Computed values

DFT-PBEsol run on Pd8Ga in I4/mmm (remark: without LO-TO splitting) finished: highest zone-center phonon frequency = 217 cm⁻¹
PET-OMat-S (machine-learned potential) run on LiFeCl4 in I-4 (remark: doubtful: it relaxed to a cell whose proportions differ from the given one's by over 8%) finished: elastic constant C44 = 4.69 GPa, Poisson's ratio (Hill average) = 0.173, longitudinal speed of sound in a polycrystal = 2.060 km/s, transverse speed of sound in a polycrystal = 1.295 km/s, elastic Debye temperature = 136.1 K
HSE12 run on YLaSi2 in Amm2, lattice fixed to that of CaLaSi2 finished: density of states within about 0.2 eV of the Fermi level = 0.497 states/eV per atom, mean Fermi velocity = 4.119 10⁵ m/s
DFT-r2SCAN run on In4PAsSb2 in Pmm2, ε_biax = -0.5% in the (001) plane finished: longest distance from As to its first shell of neighbours = 2.667 Å, strain normal to the (001) plane = 0.553 %